First-principles data

## the sublimation Fe2(ptac)4(OEt)2(s) → Fe2(ptac)4(OEt)2(g), molecular crystal, space group P-1, 1 formula unit per primitive cell
r2SCAN-D4//rev-vdW-DF2 results
remark: the same calculation in rev-vdW-DF2 missed its lab check on differences between like compounds
magnitude of the static lattice energy (vibrations neglected): 159.8 kJ/mol
ΔH_sub(298 K) estimated as ΔE_static − 2RT: 154.8 kJ/mol
dispersion component (D4) of the static energy of sublimation: 109.3 kJ/mol

## amorphous HfO₂ (6.7 F nm⁻²), ligand transfer F* + Sn(acac)2 → acac* + SnF(acac), which hands acac to a top Hf atom (originally bonded to 5 F and 1 O), cell area 1.19 nm²
rev-vdW-DF2//r2SCAN+rVV10 results
remark: not checked against measurements; one patch of a glass that a learned potential made; the surface is metastable, as it has a lower form
E_ads before reaction (negative = bound): -1.41 eV
energy change of reaction, separated reactants to products after desorption: -0.59 eV
ΔE from separated reactants to adsorbed products, prior to desorption: -1.01 eV
product desorption energy: 0.43 eV

## α-cristobalite SiO2(101) with 4.9 single silanols per nm², band of the Si-O stretch of O bonded to Hf and Si (mixed with the Hf-O stretch of O bonded to Hf and Si; one mode per cell) at the reacting site after the step O-HfCl3* + O → O-HfOCl2* + Cl (earlier: HfCl4 binds at O-H and loses Cl as HCl), 1.6 nm² cell
DFT-PBEsol results
remark: the product may have lower forms
mean bond length ⟨r⟩ of the stretching bonds: 1.631 Å

## reaction ScCp2Cl* → ScCpCl* + (Cp)* on Al/Sc-terminated Al3Sc(111) precovered with 2.5 (Cp) per nm², A = 2.03 nm²
r2SCAN+rVV10//rev-vdW-DF2 results
remark: the same calculation in rev-vdW-DF2 missed its lab check on clean surfaces' barriers; an adsorbed state may be short-lived; the path may rise further; a lower path may have been missed; only an estimate, as no saddle converged; DFT didn't follow the whole path
forward activation barrier from the adsorbed reactant: 1.41 eV